Simulation summary

MnRuZn4 [No. 123] by HSEsol (remark: doubtful: it relaxed to a cell whose proportions differ from the given one's by over 8%) => density of states within about 0.2 eV of the Fermi level 0.309 states/eV per atom, spin polarisation near the Fermi level -23.38 %, largest spin moment on one atom 4.338 μB
ZrGe2O6 [No. 162] by DFT-PBEsol (remark: doubtful) => mean electron mass 0.82 m_e
YMoPb [No. 129] by SevenNet-l3i5 (machine-learned potential) (remark: doubtful: it relaxed to a cell whose proportions differ from the given one's by over 8%; without LO-TO splitting) => top optical phonon 160 cm-1
ordered Sr0.5Ca0.5Ge [No. 38] by DFT (LDA) => volume 25 Å³/atom
ZrVAg [No. 129] by MS2 => density of states within about 0.2 eV of the Fermi level 0.855 states/eV per atom
ordered Rb1.5K0.5S [No. 115] by DFT-PBEsol => energy of formation -1.0 eV/atom
wurtzite CdS [No. 186] by DFT-HSE06 => calculated band gap 2.2 eV; vs measured: band gap = 2.42 eV (bulk)
ScAuS2 [No. 160] by PET-MAD-S 1.6 (machine-learned potential) => energy relative to the R-3m structure 131.7 meV/atom